First-principles data

Within transition-state theory on rev-vdW-DF2//r2SCAN+rVV10, the reaction Mo(NtBu)2(NMe2)* + H2 → MoH(NtBu)(NHtBu)(NMe2)* on amorphous HfO2 substrate (OH density 6.7/nm²) after the Mo(NtBu)2(NMe2)2 precursor chemisorbs on O-H* and loses one amido ligand as dimethylamine to leave O-Mo(NtBu)2(NMe2)* (surface cell area 2.39 nm², p = 10 Pa) (remark: not checked against measurements; one patch of a glass that a learned potential made; other bonds change too; the product can fall back, so it assumes a further step that takes 1 s; the reference surface relaxed to a lower form; with estimated vibrations) is found to have a log10 of the site-normalised net rate (s⁻¹) at 150 °C, parallel reactions not considered of -13.2, a log10 of the site-normalised net rate (s⁻¹) at 250 °C, parallel reactions not considered of -12.8, a log10 of the site-normalised net rate (s⁻¹) at 350 °C, parallel reactions not considered of -12.6 and a log10 of the site-normalised net rate (s⁻¹) at 450 °C, parallel reactions not considered of -12.5.